| crystal | symmetry | case | method | remark | result |
|---|---|---|---|---|---|
| Ag₂Ga₂TeS₃ | #5 | missing Ag atom (v_Ag) | r2SCAN with HSE06 band edges | further charges may be stable | number of singly occupied orbitals in the 0 charge state 1; number of singly occupied orbitals in the -1 charge state 0.00 |
| antiperovskite K₃OI | - | interstitial H (Hᵢ), in the growth environment that most promotes this defect | r2SCAN+rVV10 with HSE06 band edges | further charges may be stable | defect formation energy at mid-gap 0.03 eV |
| beta-Si₃N₄ | - | pair made of Si-site Hf and a missing Si atom (Hf_Si–v_Si) | HSE06 | the host may rearrange around Hf_Si–v_Si(-2); Hf_Si–v_Si can rearrange into a lower defect | net spin moment at charge -2 0 μB |
| BaLaAuTeSe₂ | #63 | La-site Er (Er_La), in the growth environment that most promotes this defect | r2SCAN+rVV10 with HSE06 band edges | - | defect formation energy at mid-gap 0.33 eV |
| FePd₃ | #139 | (101) slab, a half-occupied layer of Fe termination above Pd | r²SCAN | - | μ_loc (topmost Fe atoms) 3.49 μB; μ_loc (topmost Pd atoms) 0.33 μB |
| Ba2GeSe4 | P21/m | - | r2SCAN+rVV10 | - | first-neighbor distance r(Ge–Se) 2.34 Å; first-neighbor distance r(Ba–Se) 3.24 Å |
| Hf₂Ni₁₂P₇ | #174 | neutral missing Hf atom (v_Hf), Wyckoff position 1d (1/3, 2/3, 0.5), Hf-rich conditions | r²SCAN | - | energy of formation 2.59 eV |
| BaCuBi | #194 | (101̄0) slab, Cu (out of CuBi) termination above Bi (out of CuBi) and 2 Ba | r2SCAN+rVV10 | - | displacement of surface copper atoms away from the middle of the slab -0.47 Å |
| Ag₂Te₄O₁₁ | #2 | (001) slab, Ag termination above a half-occupied layer of Te and O, from the bulk band edges | HSE06 | - | CBM depth below vacuum 2.76 eV |
| Sr₆SnO₈ | #225 | missing Sr atom (v_Sr) | r2SCAN with HSE06 band edges | - | number of singly occupied orbitals in the +2 charge state 2; number of singly occupied orbitals in the +1 charge state 1; number of singly occupied orbitals in the 0 charge state 0.00; number of singly occupied orbitals in the -1 charge state 1; number of singly occupied orbitals in the -2 charge state 0.00 |
| orthorhombic Y₂TiO₅ | - | (001) slab, YO termination above O | r²SCAN | - | displacement of surface yttrium atoms away from the middle of the slab -0.14 Å; displacement of surface oxygen atoms away from the middle of the slab 0.04 Å |
| MgZn₃O₄ | #31 | small electron polaron | r²SCAN | no self-trapped carrier was found | EST 0.00 eV |
| ZrSe₃ | #11 | Se-site P (P_Se), 2e site at (0.04, 0.25, 0.83), most favorable growth conditions for the defect | r2SCAN+rVV10 with HSE06 band edges | - | defect formation energy at mid-gap 1.17 eV |
| GeSe₀.₃₇₅S₀.₆₂₅ | #62 | random substitutional alloy | r2SCAN+rVV10 | - | mixing energy 4.5 meV per atom; regular-solution interaction parameter 0.039 eV per shared site; density 4.59 g/cm^3; excess volume over the linear Vegard interpolation between end members 0.6 % |
| Si | - | Cl diffusing interstitially, 1+ charge state | CCSD(T) embedded in RPA+ | The program warned of excitonic_instability at the lowest form or on the highest hop, so an electronic state may not be the lowest; At the highest saddle the closed shell isn't the lowest electronic state; HSE06's gap at that k-point is only 0.25 eV in one structure, and the RPA is unsure at small gaps; The program warned of excitonic_instability; The program warned of embedding_orbital_count_uncertain and excitonic_instability; not checked against measurements | E_mig for diffusion in three dimensions 2.22 eV |
| dolomite-type SrSn(BO₃)₂ | #148 | (011̄2) slab, a half-occupied layer of O termination above B, O, a half-occupied layer of O and SrSn, from the bulk band edges | r²SCAN | - | ionization energy 7.79 eV |
| CaFeO₂ | #113 | (110) slab, a half-occupied layer of Fe termination above O | r2SCAN+U | - | directionally averaged tensile surface stress -0.3 N/m |
| orthorhombic perovskite YScO₃ | - | - | r²SCAN | - | first-neighbor distance r(Sc–O) 2.08 Å; first-neighbor distance r(Y–O) 2.22 Å |
| Be₂Ge₂As₃P | #5 | (111̄) slab, P termination above BeGe, from the bulk band edges | r²SCAN | - | CBM depth below vacuum 4.38 eV |
| TiGe₂ | #180 | (101̄0) slab, a half-occupied layer of Ge termination above Ge | r²SCAN | - | electron work function 4.54 eV |
| Cr₀.₀₈₃Bi₁.₉₁₇Te₃ | #166 | random substitutional alloy | HSE06 | - | calculated Eg 0.93 eV |
| Al₀.₇₄₆Pd₀.₂₅₄ | #225 | random substitutional alloy | r²SCAN | - | mixing energy -408.2 meV per atom; regular-solution interaction parameter -2.154 eV per shared site; total spin moment per atom 0.00 μB/atom; density 5.18 g/cm^3; excess volume over the linear Vegard interpolation between end members -3.5 % |
| In0.633Bi0.367N | P63mc | random alloy | r²SCAN | The cell didn't keep the structure that is given, since its atoms moved up to 1.6 Å from their sites, so its values are those of a distorted form | volume 17.2 Å^3/atom |
| CdGaSbS | #160 | Cd-site Li (Li_Cd), in the growth environment that most promotes this defect | r2SCAN+rVV10 with HSE06 band edges | - | defect formation energy at mid-gap 0.31 eV |
| CdO | Fm-3m | In on Cd's site | r2SCAN with HSE06 band edges | Its formation energy is below zero at every Fermi level, so either the crystal takes up this defect in bulk, or a competing phase that would limit it isn't listed | (0/+1) CTL above the VBM 0.89 eV; (0/+1) CTL below the CBM 0.01 eV |
| SrFeF₅ | #14 | (001) slab, F termination above F and F, from the bulk band edges | r2SCAN+U | - | ionization energy 8.68 eV |
| La2Ti2O7 | P21 | Ti on La's site, site 2a at 0.35 0.54 0.89, in the growth that favours it most | r2SCAN with HSE06 band edges | further charges may be stable | E_form at the VBM (q = +1) -2.01 eV; E_form at the VBM (q = 0) 1.48 eV; E_form at the VBM (q = -1) 6.75 eV |
| AgInGeTe₄ | #82 | In-site Sn (Sn_In) | HSE06 | - | (0/+1) CTL above the VBM 0.92 eV; (0/+1) CTL below the CBM 0.42 eV; (-1/0) CTL above the VBM 0.96 eV; (-1/0) CTL below the CBM 0.39 eV |
| Hf2N2S | P-3m1 | interstitial S, in the growth that favours it most | r2SCAN with HSE06 band edges | further charges may be stable | defect formation energy at mid-gap 4.24 eV |
| ZnO | - | pair made of O-site S and interstitial H (S_O–Hᵢ) | HSE06 | - | net spin moment at charge +1 0 μB |
| Mn₅GaSe₈ | #216 | (111) slab, Mn termination above Ga | r²SCAN | - | electron work function 4.08 eV |
| Ta3N5 | Cmcm | (100) surface, ending in Ta3N5 over Ta3N5 | r²SCAN | - | displacement of surface tantalum atoms away from the middle of the slab -0.13 Å |